DFT results

Crystal, System, Method, Remark, Result
one Pb atom on free-standing monolayer 1H-MoTe2 with O in place of one Te of the upper face, where it lands from below, r²SCAN+rVV10, -, net atomic charge of Pb from Bader analysis 0.17 e; Hirshfeld-partitioned spin magnetization on Pb 1.36 μ_B; net spin moment 2 μ_B; nearest-neighbor Pb–Te distance 2.92 angstrom
an extra Pb atom in hydrogenated amorphous silicon nitride (SiN:H) with 20% H, "charge 0, mean over cells", DFT-r2SCAN, the glass is a bond-switching model; the guest binds to a flaw of the glass in some cells, Bader atomic charge of Pb at the migration starting point 1.19 e; total magnetisation at the starting point of the migration path 0.0 μ_B; nearest-neighbour distance of Pb in the initial state of migration 2.21 angstrom; lattice strain energy of the amorphous network before the migration jump 5.23 eV